Crystal, Case, Method, Remark, ²H quadrupole coupling constant C_Q [MHz], Asymmetry parameter η of the electric field gradient tensor
amorphous InGaZnO4, "H atom (neighbours In at 1.86 Å (which has 5 O), In at 1.88 Å (5 O), In at 2.35 Å (5 O); nearest O at 2.42 and 2.45 Å) at an O vacancy holding one H (charge -1; as H on metal; the missing O was bonded to 3 In; nearest metals In at 1.9 Å, In at 2.0 Å, In at 2.2 Å, Zn at 3.0 Å and In at 3.1 Å)", HSE06 on r2SCAN geometries, "such values missed their lab check, which had only other elements; a learned potential made the glass; it may ionize in a larger cell; metals trap two of the electrons, and in HSE06 such forms are almost never as stable as charge +1", 0.062, 0.40